{"formula": "AuHgI₃", "sg": "Cc, #9", "xc": "r2SCAN+rVV10", "formation energy [eV per atom]": -0.2}
{"formula": "Al₅Tc₂", "sg": "C2/m, #12", "xc": "BEEF-vdW", "formation energy [eV per atom]": -0.5}
{"formula": "Ga₄Rh₇V₄", "sg": "P4̄3m, #215", "xc": "r²SCAN", "formation energy [eV per atom]": -0.5}
{"formula": "B₄IrTa", "sg": "Pmma, #51", "xc": "r²SCAN", "formation energy [eV per atom]": -0.4}
{"formula": "F₄N₂S₄", "sg": "P1̄, #2", "xc": "r2SCAN+D4", "formation energy [eV per atom]": -0.4}
{"formula": "Mo3SeCl7", "sg": "P3m1", "xc": "rev-vdW-DF2", "formation energy [eV per atom]": -1.0}
{"formula": "BC₂Li₅", "sg": "R3̄m, #166", "xc": "r²SCAN", "formation energy [eV per atom]": -0.1}
{"formula": "F₆KPa", "sg": "P3̄1c, #163", "xc": "r²SCAN", "formation energy [eV per atom]": -3.8}
{"formula": "AgCl₂Cs", "sg": "C2/c, #15", "xc": "r²SCAN", "formation energy [eV per atom]": -1.4}
{"formula": "BeCO₃", "sg": "R3, #146", "experiment": "BeCO3 (phase not stated): formation enthalpy = -245 kcal/mol (298.15 K)", "xc": "r2SCAN0", "formation energy [eV per atom]": -1.9}
{"formula": "K₂Te₇", "sg": "R3̄, #148", "xc": "r2SCAN+rVV10", "formation energy [eV per atom]": -0.5}
{"formula": "Pb3O2(TeO3)", "sg": "Cmc21", "xc": "GGA-PBE", "formation energy [eV per atom]": -1.1}